DFT results

crystal & case & method & remark & common logarithm of the net per-site reaction rate in s⁻¹ at 150 °C, competition from other reactions ignored & common logarithm of the net per-site reaction rate in s⁻¹ at 250 °C, competition from other reactions ignored & common logarithm of the net per-site reaction rate in s⁻¹ at 350 °C, competition from other reactions ignored \\
\hline
amorphous SiO$_2$ with 4.1 OH per 100 Å² of surface & reaction O-H* + AlMe3 → O-AlMe2* + CH4 (AlMe3 = trimethylaluminium) at a full inhibitor layer of (dimethylamino)trimethylsilane (bound by SiMe3(NMe2) + H* → SiC3H9* + C2H7N; 2.8 per nm²), less one molecule per cell,, cell footprint 1.45 nm², gas pressure set to 10 Pa & transition-state theory on ωB97M-V//r2SCAN+rVV10 & not checked against measurements; one patch of a glass that a learned potential made; the slab has a lower form; with estimated vibrations & 1.1 & 0.5 & 0.1 \\